Computed values

PET-OMat-S (machine-learned potential) run on Sn5S2Se2Te (C2/m) (remark: without LO-TO splitting) finished: highest optical phonon frequency at Γ = 160 cm^-1
PET-MAD-S 1.6 (machine-learned potential) run on Be₃Zn₂CdSe₃Te₃ (Cm) (remark: without LO-TO splitting) finished: highest optical phonon frequency at Γ = 468 cm^-1